Computed values

| crystal | symmetry | functional | relative energy vs. Cmm2 ordering [meV/atom] |
|---|---|---|---|
| monoclinic Li$_{3}$Se$_{2}$TaTe$_{2}$ | Cm | MACE-MPA-0 (machine-learned potential) | 0.000 |